Simulation summary

Formula, Symmetry, Case, Theory, Sn isomer shift δ (vs. CaSnO3 or SnO2) [mm/s], Nuclear quadrupole splitting of Sn [mm/s], Sn-site V_zz [×10²¹ V/m²], Asymmetry parameter η of the Sn EFG tensor
monoclinic Cu2 In1 Sn2, C2/c, 119Sn Mössbauer spectrum, r2SCAN, 2.30, -1.50, 17.9, 0.27
BaIn2Sn2, I4/mmm, 119Sn Mössbauer spectrum, r2SCAN, 2.37, -0.72, 8.70, 0.00
cubic Ba1 Ca1 Sn4, F-43m, 119Sn Mössbauer spectrum, r2SCAN, 2.46, -0.83, 10.1, 0.00
tetragonal Au7 Sn1 Sr2, P-4m2, 119Sn Mössbauer spectrum, r2SCAN, 2.14, 1.09, -13.2, 0.00